DFT results

Calculations on In2BiTe in R-3m with OFR2 yield a density of states within about 0.2 eV of the Fermi level of 0.374 states/eV per atom and a mean Fermi velocity of 9.415 10⁵ m/s.